LaH2Br [R-3m, No. 166]
functional: rev-vdW-DF2
reciprocal of the direction-averaged inverse hole effective mass: 0.606 m_0

TiZrO4 [C2/m]
functional: LDA
reciprocal of the direction-averaged inverse hole effective mass: 2.464 m_0

BaInCuS3 [Cmcm, No. 63]
functional: GGA-PBEsol
remark: doubtful
reciprocal of the direction-averaged inverse hole effective mass: 0.746 m_0

C6H8N2O2 [P2_1/c, No. 14], at a pressure of 8 GPa
functional: optB86b-vdW
reciprocal of the direction-averaged inverse hole effective mass: 1.795 m_0

CsTlCu2I4 [I222]
functional: GGA-PBEsol
reciprocal of the direction-averaged inverse hole effective mass: 5.683 m_0

Sc2In2GaN5 [R3m, No. 160], at a pressure of 20 GPa
functional: GGA-PBEsol
remark: doubtful
reciprocal of the direction-averaged inverse hole effective mass: 0.433 m_0

CaGa2Se2Te2 [Cccm, No. 66], +3.6% (001) biaxial strain
functional: GGA-PBEsol
reciprocal of the direction-averaged inverse hole effective mass: 0.560 m_0
E_strained − E_unstrained: 16.92 meV atom⁻¹
mean in-plane stress σ∥ (positive = tensile): 2.577 GPa

GeC [R3m], on the lattice of SiC
functional: LAK
reciprocal of the direction-averaged inverse hole effective mass: 0.445 m_0

Cl [C2/m, No. 12]
functional: r²SCAN
remark: doubtful
reciprocal of the direction-averaged inverse hole effective mass: 1.206 m_0

SrAl2ZrO6 [P4/mmm, No. 123]
functional: GGA-PBEsol
reciprocal of the direction-averaged inverse hole effective mass: 0.776 m_0

KScIn2Br6 [R3, No. 146]
functional: GGA-PBEsol
remark: doubtful
reciprocal of the direction-averaged inverse hole effective mass: 1.520 m_0

Ca2MoO5 [C2, No. 5]
functional: r²SCAN
remark: doubtful
reciprocal of the direction-averaged inverse hole effective mass: 2.478 m_0

CsCl-type CaO, at a pressure of 2 GPa
functional: r²SCAN
reciprocal of the direction-averaged inverse hole effective mass: 0.733 m_0

MgSc2HfO6 [R3, No. 146]
functional: r²SCAN
remark: doubtful
reciprocal of the direction-averaged inverse hole effective mass: 1.431 m_0

Cd5Hg2STe6 [Cm, No. 8]
functional: r²SCAN
reciprocal of the direction-averaged inverse hole effective mass: 0.146 m_0

C4H6I2N2Zn [Cmcm], at 2 GPa
functional: MS1
remark: doubtful
reciprocal of the direction-averaged inverse hole effective mass: 0.836 m_0

Zn3InBiSe6 [R3]
functional: vdW-DF2
remark: doubtful
reciprocal of the direction-averaged inverse hole effective mass: 0.697 m_0

high tridymite (SiO2), +1.5% [11-20]/[0001] shear strain
functional: mTASK
remark: doubtful
reciprocal of the direction-averaged inverse hole effective mass: 1.438 m_0

K2ScInO4 [P-6m2, No. 187]
functional: r²SCAN
reciprocal of the direction-averaged inverse hole effective mass: 1.300 m_0

K2Na2PoS [P4/nmm, No. 129]
functional: r²SCAN
reciprocal of the direction-averaged inverse hole effective mass: 0.684 m_0

Mg2ScNbO6 [Fm-3m, No. 225]
functional: SCAN+rVV10
remark: doubtful
reciprocal of the direction-averaged inverse hole effective mass: 1.530 m_0

C34H44 [P-1]
functional: HSE06+D3
remark: doubtful
reciprocal of the direction-averaged inverse hole effective mass: 7.178 m_0

half-Heusler TiPtGe [F-43m, No. 216], +1.2% (110) biaxial strain
functional: MS2
reciprocal of the direction-averaged inverse hole effective mass: 0.644 m_0
E_strained − E_unstrained: 4.058 meV atom⁻¹
mean in-plane stress σ∥ (positive = tensile): 2.959 GPa

GaAl3P3Sb [R3m, No. 160]
functional: r²SCAN
reciprocal of the direction-averaged inverse hole effective mass: 0.276 m_0
isotropic shear modulus μ (Hill approximation): 46.37 GPa
modulus of elasticity (Hill average): 116.2 GPa
C11: 147.1 GPa
C12: 47.02 GPa

YGaH4F2 [I4/mmm, No. 139]
functional: EV93
remark: doubtful
reciprocal of the direction-averaged inverse hole effective mass: 0.577 m_0

In2O3 [C2/m], +3% biaxial strain in the (001) plane, other dimensions held
functional: GGA-PBEsol
remark: doubtful
reciprocal of the direction-averaged inverse hole effective mass: 2.344 m_0

Li2HgSiSe4 [Ama2, No. 40]
functional: SCAN+rVV10
remark: doubtful
reciprocal of the direction-averaged inverse hole effective mass: 0.383 m_0

rhombohedral BiFeO3, -2% (11-20) biaxial strain
functional: HISS
remark: doubtful
reciprocal of the direction-averaged inverse hole effective mass: 1.774 m_0

Mo2O2ICl7 [P1, No. 1], +1.5% biaxial strain in (100), no Poisson relaxation
functional: rev-vdW-DF2
remark: doubtful
reciprocal of the direction-averaged inverse hole effective mass: 2.704 m_0

Sr3Hf2S7 [I4/mmm]
functional: SCAN+rVV10
reciprocal of the direction-averaged inverse hole effective mass: 0.732 m_0

Ca5S4Se [C2/m, No. 12]
functional: r²SCAN
reciprocal of the direction-averaged inverse hole effective mass: 0.561 m_0

Mg3SnSi2O8 [C2/m, No. 12], -1% (100) biaxial strain
functional: r²SCAN
reciprocal of the direction-averaged inverse hole effective mass: 2.431 m_0
E_strained − E_unstrained: 1.681 meV atom⁻¹
mean in-plane stress σ∥ (positive = tensile): -2.005 GPa